Simulation summary

Within r2SCAN, NiAl [Pm-3m] (under a constant hydrostatic tension of 2 GPa, in shear on (110) along [001], other stresses relaxed, stress and strain counted from the hydrostatic state) (remark: past the first instability in r2SCAN) is found to have a strain enthalpy at 21% shear strain of 173.8 meV/atom, a strain enthalpy at 24.5% shear strain of 220.4 meV/atom, a strain enthalpy at 28% shear strain of 266.7 meV/atom and a strain enthalpy at 31.5% shear strain of 312.1 meV/atom.
The etch step (*Si)2(*SiH)Si(NH2) + HBr(g) → (*Si)2(*SiH)SiBr + NH3(g) (HBr replacing NH2) on Si(100)-(2×1) fully covered by NH2–Si–Si–H dimers, all oriented the same way within the row (1.18 nm² cell) was studied in RPBE//r2SCAN+rVV10 (remark: r2SCAN+rVV10 missed its lab check on barriers; a higher saddle may lie on the way; a lower path may exist; the saddle covers only a later part of the step), where its E_a (from the adsorbed state) equals 0.53 eV and its TS energy relative to isolated reactants equals 0.04 eV.
A Ni_B center in zinc-blende BAs (net spin 3 μB at charge 0 and 2 μB at charge -1) was studied in DD-r2SCAN, where its ε(−/0) − E_v equals 0.66 eV and its E_c − ε(−/0) equals 1.22 eV.
Vacancy-mediated migration of Sb in Ta2N [P-31m] (on Ta's site, paired with a vacancy of Ta) was studied in optB86b-vdW on r2SCAN geometries (remark: not checked against measurements; the host rearranges differently round the pair and the lone vacancy), where its solute–vacancy binding enthalpy at 0 K (positive when the pair is bound) equals 1.39 eV.
Within RPBE on r2SCAN geometries, Sb migration by the vacancy mechanism in TiN [Fm-3m] (on N's site, paired with a vacancy of N) (remark: not checked against measurements) is found to have a solute–vacancy binding enthalpy at 0 K (positive when the pair is bound) of 0.26 eV.
Within LDA, AP-stacked bilayer MgI2 along the sliding path from AbC AcB to AbC BaC (sites lettered from the bottom, anions in capitals) (remark: the same calculation in r2SCAN+rVV10 missed its lab check) is found to have a Frenkel–Kontorova soliton width for a shear wall of 3.27 nm.
Within harmonic transition-state theory on optB88-vdW//rev-vdW-DF2, the reaction N2H4* → 2 NH2* on Ir(111) precovered with 1.9 hfac per nm² (1.61 nm² cell, hfac: hexafluoroacetylacetonate) (remark: the same calculation in rev-vdW-DF2 missed its lab check on clean surfaces' barriers; the layer rearranges into a higher form than its reference, and a lower one may exist; the barrier may be too low, as DFT didn't follow the whole path) is found to have a log10 of the reverse rate constant in s⁻¹ at 300 °C, per site at unit coverages of 4.0.
Within r2SCAN+rVV10, a surface W atom (bonded to 10 W, and to 2 Cl of the adsorbate; 0.1 Å above the adsorbate-free surface's top heavy atom) beside the adsorbed product of the step TiCl2* → TiCl* + Cl* (earlier: TiCl4 dissociates at its bond to Cl, then the fragment gives Cl to the face) on bare W(110) (coverage 0.88 per nm²) (remark: the product may have lower forms) is found to have a shortest W–W bond of 2.73 angstrom, a longest W-W bond distance of 3.16 angstrom and a W–Cl bond length to the adsorbate of 2.62 angstrom.
Within rev-vdW-DF2, the band of the O-H stretch of hydrogen-bonded OH bonded to two Hf (the lower in wavenumber of 2 such; one mode per cell) at the reacting site before the step O-H* + O-MoO2Cl* → (O)2MoO2* + HCl (earlier: MoO2Cl2 binds at O-H and loses Cl as HCl) on hydroxylated (-111) surface of monoclinic HfO2 with 2.3 terminal OH/nm² and 2.3 bridging OH/nm² (1.3 nm² cell) (remark: other bonds also changed, which the equation doesn't show) is found to have an average length of the bonds undergoing the stretching vibration of 1.005 angstrom.
An O atom (bonded to 4 Zn at 1.90 to 2.36 Å) in non-crystalline In-Zn oxide of metal composition In:Zn = 1:1 (defect-free, quenched sample 5) was studied in HSE06 on r2SCAN geometries (remark: such values missed their lab check; a learned potential made the glass), where its ¹⁷O C_Q equals 2.49 MHz.
An O atom (bonded to 1 In, 1 Ga and 2 Zn; to 1 In, 1 Ga and 1 Zn without the defect; 2.58 Å from the defect) at an O vacancy holding one H (charge -1; as H on metal; the missing O was bonded to 1 Ga and 2 Zn; nearest metals Zn at 1.6 Å, Ga at 1.7 Å, Zn at 2.1 Å, Zn at 3.2 Å and Ga at 3.3 Å) in amorphous indium gallium zinc oxide with an atomic ratio of In:Ga:Zn = 1:1:2 was studied in r2SCAN (remark: such values missed their lab check; a learned potential made the glass; it may ionize in a larger cell; metals trap two of the electrons, and in HSE06 such forms are almost never as stable as charge +1; the sign means little, as η is near 1), where its ¹⁷O C_Q equals -3.15 MHz and its quadrupolar asymmetry equals 0.94.
Ti-O bond breaking by HF(aq) in TiO2 modeled as a Ti(OH)3-OTi(OH)3 cluster (3 further explicit waters, etchant at 1 mol/L, a path on which the metal first binds the new group) was studied in LC-ωPBE-D3(BJ)/SMD//B3LYP-D4 (remark: this method missed its lab check; includes the metal's uptake of water; the metal may hold too few waters; forms with a further bridge, which can be much lower, were left out), where its ΔG_RC relative to isolated reactants (T = 25 °C) equals -2.9 kJ mol⁻¹, its relative Gibbs energy of TS1 (Ti-F bond forming and H transfer, 25 °C, separated reactants taken as zero) equals 12.5 kJ mol⁻¹, its intermediate free energy referenced to the free reactants (bond not yet broken, entering group other than water bonded to the metal, 25 °C) equals -33.4 kJ mol⁻¹, its G_rel(TS2) at 25 °C (Ti–O bond rupture, isolated reactants = 0) equals 3.9 kJ mol⁻¹ and its Gibbs energy ΔG of the post-reactive complex relative to the reactants at infinite separation (25 °C) equals 0.3 kJ mol⁻¹.
Within ωB97X-D3(BJ), gaseous MnCp(CO)2(PH3)⁺ (doublet, cation of: dicarbonyl(cyclopentadienyl)(phosphine)manganese) is found to have a spin population of each coordinated CO from Hirshfeld analysis of 0.01 and a phosphine ligand Hirshfeld spin population of 0.04.
Within r2SCAN+rVV10//rev-vdW-DF2, the reaction Ti(N(CH3)2)Cl* → TiCl* + N(CH3)2* on Si/Ti-terminated C54-TiSi2(131) (axes a < b < c) (remark: this method puts whole depositions too far uphill) is found to have an energy of reaction with all species adsorbed separately of 1.19 eV.
Within PBEsol, the band of the C-O stretch of O bonded to C and two Mo (the lower in wavenumber of 2 such; one mode per cell) at the reacting site after the step CoCp(CO)2 → Co(C5H5)(CO)* + CO* on bare Mo(110) (1.1 nm² cell) (remark: not checked against measurements; the product may have lower forms) is found to have an integrated IR absorption intensity per cell, polarised along the surface normal of 2.5 km/mol.
Within r2SCAN+rVV10, SiH3(NiPr2) adsorbed on Si0.5Ge0.5(100), with OH on each dimer's Si and H on its Ge, on alternate sides of the row (coverage 0.82 per nm², intact) (remark: one random arrangement of the alloy) is found to have an E_def,surf of 0.22 eV, an adsorbate contribution to the deformation energy of 0.12 eV, an interaction energy between the distorted adsorbate and distorted surface of -1.06 eV and an E_ads,nl (nonlocal dispersion part of the adsorption energy) of -0.46 eV.
Within transition-state theory with Eckart tunneling on CCSD(T)//ωB97X-D3(BJ), the gas-phase insertion Ti(CH3)Cl3 + SiCl2 → Ti(SiCl2CH3)Cl3 (remark: the same calculation in ωB97M-V missed its lab check on rates; may be far slower at low pressure; its basis overbinds saddles with such heavy atoms, so the barrier is probably too low) is found to have a log10 of the high-pressure-limit rate constant (cm³ molecule⁻¹ s⁻¹) at 100 °C of -15.2, a log10 of the high-pressure-limit rate constant (cm³ molecule⁻¹ s⁻¹) at 200 °C of -15.1, a log10 of the high-pressure-limit rate constant (cm³ molecule⁻¹ s⁻¹) at 300 °C of -15.0 and a log10 of the high-pressure-limit rate constant (cm³ molecule⁻¹ s⁻¹) at 400 °C of -14.9.
Within r2SCAN, Zn_i in a-Si:H ([H] = 10 at.%) (charge 0, mean over cells' lowest sites) (remark: a learned potential made the glass) is found to have a total magnetisation of 0.0 Bohr magnetons.
Within HSE06-D3(BJ)//r2SCAN+rVV10, the etch step (*O)2SiF2 + HF(g) + NH3(g) → (*O)SiF3 + *OH + NH3(g) (HF breaking the Si-O back bond, with NH3 as the proton's relay; once the site has reacted with 2 HF) on α-quartz SiO2(0001) with a bare, siloxane-reconstructed surface (1.44 nm² cell) (remark: not checked against measurements) is found to have a ΔE_ads of the co-adsorbed reactant pair (negative if favorable) of -1.03 eV, an E(separated products) − E(separated reactants) of -0.24 eV, an E(separated products) − E(separated reactants) at the best site found of -0.50 eV and a reaction energy from separated reactants to adsorbed products of -1.03 eV.
A Cl atom (in Cl2OW; bonded to W) of reacted WOCl4 (split into Cl2OW (on Al and O) and 2 × Cl (on Al)) on bare α-Al2O3(0001) (coverage 0.73 per nm²) was studied in r2SCAN ΔSCF on r2SCAN+rVV10 geometries (remark: not checked against measurements; other products may be lower), where its Cl 2p3/2 BE shift, initial-state part (reference: Cl bonded to W in gas-phase WOCl4) equals -0.87 eV.
monoclinic (P21/c) ZrO2 with Zn on 3.12% of the cation sites and compensating vacancies on 1.56% of the O sites (clamped to the polar phase's (001) plane at -2% biaxial strain, in its own lowest orientation, one quasi-random Zr31ZnO63 cell) was studied in HSE06 on r2SCAN+rVV10 geometries (remark: not checked against measurements), where its energy relative to the polar orthorhombic Pca2_1 film equals -48.0 meV per formula unit.
An O atom (bonded to 1 In and 2 Zn; 2.73 Å from the defect) at interstitial H (charge -1; as a hydroxyl; nearest metals Zn at 2.5 Å, Zn at 2.6 Å, Ga at 2.7 Å, In at 2.7 Å and In at 2.8 Å) in amorphous In-Ga-Zn oxide (In:Ga:Zn = 5:1:6) was studied in r2SCAN (remark: not checked against measurements; a learned potential made the glass; it may ionize in a larger cell; metals trap two of the electrons, and in HSE06 such forms are almost never as stable as charge +1; includes a lasting rearrangement of the glass; without the cell's charged background, about 0.2 eV higher per unit of positive charge; with the core hole its sign may differ), where its O 1s XPS binding energy shift (initial-state approximation) referenced to the mean of all O sites in the defect-free film equals -0.21 eV and its initial-state O 1s core-level shift (CLS) from the same atom's binding energy in the pristine structure equals -0.08 eV.
Within r2SCAN, cleavage on the (0001) plane of Sc [P6_3/mmc] (cut between atomic planes 2.59 Å apart) (remark: a lower, probably false magnetic state was set aside) is found to have a rigid decohesion energy at an opening of 1.05 Å of 0.884 J/m2, a rigid decohesion energy at an opening of 1.4 Å of 1.267 J/m2, a rigid decohesion energy at an opening of 1.9 Å of 1.736 J/m2, a rigid decohesion energy at an opening of 2.6 Å of 2.207 J/m2, a rigid decohesion energy at an opening of 3.6 Å of 2.568 J/m2 and a rigid separation energy in the large-separation limit of 2.790 J/m2.
Within PBEsol, adsorbed atomic I on the (111) surface of Cu [Fm-3m] (unreconstructed, with the A step (close-packed, with a square microfacet), on the vicinal (557) surface with terraces 12.4 Å wide, one I per 7.6 Å of step, with I at the step, in an fcc hollow, bonded to 1 Cu of the step's edge and 2 Cu of the terrace) (remark: not checked against measurements) is found to have an E − E(most stable terrace site) of -0.10 eV.